Crystal	Symmetry	Theory	Result
W-Ru-Ir compound W5RuIr6	Immm	DFT (r2SCAN)	unscreened Drude ħω_p 5.02 eV; smallest principal value of unscreened ħω_p 4.48 eV; solar-weighted absorptance of an optically thick sample 35 %; T_vis of a 10 nm film 12 %; energy width ΔE of the hyperbolic window 0.00 eV; average interband ε₂ between 800 and 2500 nm 61
KNi2In9	P6/mmm	DFT (r2SCAN)	unscreened Drude ħω_p 3.95 eV; smallest principal value of unscreened ħω_p 3.49 eV; first (lowest) plasmon energy 11.56 eV; −ε1/ε2 at 633 nm 0.53; solar-weighted absorptance of an optically thick sample 32 %; T_vis of a 10 nm film 18 %
Ca-Y-Mg-Ga compound CaYMgGa	F-43m	DFT (r2SCAN)	unscreened Drude ħω_p 3.03 eV; first (lowest) plasmon energy 11.10 eV; solar-weighted absorptance of an optically thick sample 42 %; T_vis of a 10 nm film 21 %; average interband ε₂ between 800 and 2500 nm 32
Ca-Pt-Cu compound Ca3PtCu	Pmmn	DFT (r2SCAN)	unscreened Drude ħω_p 3.99 eV; smallest principal value of unscreened ħω_p 3.03 eV; first (lowest) plasmon energy 9.63 eV; −ε1/ε2 at 633 nm 0.87; solar-weighted absorptance of an optically thick sample 40 %; T_vis of a 10 nm film 50 %
YPtAsO	P4/nmm	DFT (r2SCAN)	unscreened Drude ħω_p 4.08 eV; smallest principal value of unscreened ħω_p 0.75 eV; first (lowest) plasmon energy 1.86 eV; extent of the optically clear region above the plasmon energy 0.04 eV; solar-weighted absorptance of an optically thick sample 53 %; T_vis of a 10 nm film 77 %
YHf2B6	P6/mmm	DFT (r2SCAN)	unscreened Drude ħω_p 5.31 eV; smallest principal value of unscreened ħω_p 5.12 eV; first (lowest) plasmon energy 20.50 eV; solar-weighted absorptance of an optically thick sample 51 %; T_vis of a 10 nm film 28 %; energy width ΔE of the hyperbolic window 0.00 eV
SrCu6Ga6	Immm	DFT (r2SCAN)	unscreened Drude ħω_p 5.17 eV; smallest principal value of unscreened ħω_p 4.57 eV; first (lowest) plasmon energy 13.99 eV; −ε1/ε2 at 633 nm 0.40; solar-weighted absorptance of an optically thick sample 31 %; T_vis of a 10 nm film 16 %
Y3Ir8Cu	R3m	DFT (r2SCAN)	unscreened Drude ħω_p 3.13 eV; smallest principal value of unscreened ħω_p 2.97 eV; −ε1/ε2 at 633 nm 0.31; solar-weighted absorptance of an optically thick sample 33 %; T_vis of a 10 nm film 13 %; energy width ΔE of the hyperbolic window 0.00 eV
BaCaCuGe3	Fmmm	DFT (r2SCAN)	unscreened Drude ħω_p 1.57 eV; smallest principal value of unscreened ħω_p 1.02 eV; first (lowest) plasmon energy 12.05 eV; solar-weighted absorptance of an optically thick sample 56 %; T_vis of a 10 nm film 26 %; energy width ΔE of the hyperbolic window 0.00 eV
AgNi2S4	Fd-3m	DFT (r2SCAN)	unscreened Drude ħω_p 2.31 eV; first (lowest) plasmon energy 20.25 eV; −ε1/ε2 at 633 nm 0.01; solar-weighted absorptance of an optically thick sample 52 %; T_vis of a 10 nm film 36 %; average interband ε₂ between 800 and 2500 nm 22
Mo6SbS8	R-3	DFT (r2SCAN)	unscreened Drude ħω_p 1.50 eV; smallest principal value of unscreened ħω_p 1.14 eV; first (lowest) plasmon energy 22.06 eV; solar-weighted absorptance of an optically thick sample 55 %; T_vis of a 10 nm film 27 %; energy width ΔE of the hyperbolic window 0.00 eV
Sc-Cu-Zn compound Sc3Cu4Zn2	C2/m	DFT (r2SCAN)	unscreened Drude ħω_p 3.79 eV; smallest principal value of unscreened ħω_p 2.91 eV; first (lowest) plasmon energy 12.97 eV; −ε1/ε2 at 633 nm 0.54; solar-weighted absorptance of an optically thick sample 37 %; T_vis of a 10 nm film 36 %
Mg-Ga-Al compound Mg8Ga2Al	Immm	DFT (r2SCAN)	unscreened Drude ħω_p 5.59 eV; smallest principal value of unscreened ħω_p 5.32 eV; first (lowest) plasmon energy 12.18 eV; −ε1/ε2 at 633 nm 0.67; solar-weighted absorptance of an optically thick sample 25 %; T_vis of a 10 nm film 10 %
Ca2InGa3Al4	P-4m2	DFT (r2SCAN)	unscreened Drude ħω_p 4.65 eV; smallest principal value of unscreened ħω_p 1.91 eV; first (lowest) plasmon energy 13.15 eV; solar-weighted absorptance of an optically thick sample 39 %; T_vis of a 10 nm film 14 %; energy width ΔE of the hyperbolic window 0.21 eV
Ca-Ga-Al compound CaGaAl	P-6m2	DFT (r2SCAN)	unscreened Drude ħω_p 5.28 eV; smallest principal value of unscreened ħω_p 4.04 eV; first (lowest) plasmon energy 13.22 eV; solar-weighted absorptance of an optically thick sample 40 %; T_vis of a 10 nm film 23 %; energy width ΔE of the hyperbolic window 0.62 eV
Y4CBi2	I4/mmm	r2SCAN+rVV10	unscreened Drude ħω_p 3.03 eV; smallest principal value of unscreened ħω_p 2.70 eV; first (lowest) plasmon energy 14.72 eV; solar-weighted absorptance of an optically thick sample 57 %; T_vis of a 10 nm film 48 %; energy width ΔE of the hyperbolic window 0.00 eV
Y2AuSi	P21/m	DFT (r2SCAN)	unscreened Drude ħω_p 2.99 eV; smallest principal value of unscreened ħω_p 1.94 eV; first (lowest) plasmon energy 13.76 eV; solar-weighted absorptance of an optically thick sample 50 %; T_vis of a 10 nm film 32 %; energy width ΔE of the hyperbolic window 0.00 eV
Zr2Ni9Sb (zirconium nickel antimonide)	P4/mmm	DFT (r2SCAN)	unscreened Drude ħω_p 1.95 eV; smallest principal value of unscreened ħω_p 1.24 eV; first (lowest) plasmon energy 15.83 eV; −ε1/ε2 at 633 nm 0.04; solar-weighted absorptance of an optically thick sample 40 %; T_vis of a 10 nm film 18 %
Sc8C3O3N	R-3m	DFT (r2SCAN)	unscreened Drude ħω_p 2.76 eV; smallest principal value of unscreened ħω_p 2.59 eV; first (lowest) plasmon energy 11.60 eV; solar-weighted absorptance of an optically thick sample 67 %; T_vis of a 10 nm film 49 %; energy width ΔE of the hyperbolic window 0.00 eV
B1 TbTe	-	r2SCAN+rVV10	unscreened Drude ħω_p 6.04 eV; first (lowest) plasmon energy 13.96 eV; −ε1/ε2 at 633 nm 0.74; solar-weighted absorptance of an optically thick sample 41 %; T_vis of a 10 nm film 74 %; average interband ε₂ between 800 and 2500 nm 2.0
Ca-Ir-Cu compound Ca2IrCu	P4/mmm	DFT (r2SCAN)	unscreened Drude ħω_p 4.46 eV; smallest principal value of unscreened ħω_p 4.34 eV; first (lowest) plasmon energy 10.39 eV; −ε1/ε2 at 633 nm 1.1; solar-weighted absorptance of an optically thick sample 33 %; T_vis of a 10 nm film 35 %
Zr-Mn-Fe compound Zr2MnFe3	R-3m	DFT (r2SCAN)	unscreened Drude ħω_p 3.12 eV; smallest principal value of unscreened ħω_p 2.98 eV; first (lowest) plasmon energy 9.37 eV; −ε1/ε2 at 633 nm 0.02; solar-weighted absorptance of an optically thick sample 41 %; T_vis of a 10 nm film 16 %
Sr-Ag-Zn compound Sr2Ag2Zn15	R-3m	DFT (r2SCAN)	unscreened Drude ħω_p 4.97 eV; smallest principal value of unscreened ħω_p 4.36 eV; first (lowest) plasmon energy 11.13 eV; −ε1/ε2 at 633 nm 0.60; solar-weighted absorptance of an optically thick sample 26 %; T_vis of a 10 nm film 18 %
Mn-Ni-Rh-In compound MnNiRhIn	F-43m	DFT (r2SCAN)	unscreened Drude ħω_p 5.67 eV; first (lowest) plasmon energy 13.48 eV; −ε1/ε2 at 633 nm 0.17; solar-weighted absorptance of an optically thick sample 43 %; T_vis of a 10 nm film 33 %; average interband ε₂ between 800 and 2500 nm 17